Computed values

## amorphous SiO2 with 4.1 OH per nm², band of the Si-O stretch of O bonded to Hf and Si (mixed with the symmetric Hf-O stretch of O bonded to Hf and Si; motion of the slab's own bonds; the higher in wavenumber of 2 such; one mode per cell) at the reacting site after the step (O)2HfCl2* + H2O → (O)2HfCl(OH)* + HCl (earlier: HfCl4 binds at O-H and loses Cl as HCl, then the grafted group loses Cl as HCl to another O-H), 1.5 nm² cell
DFT (PBEsol) results
remark: not checked against measurements; one small patch, and a learned potential made the glass; the product may have lower forms
surface-normal component of the infrared intensity per cell: 310 km/mol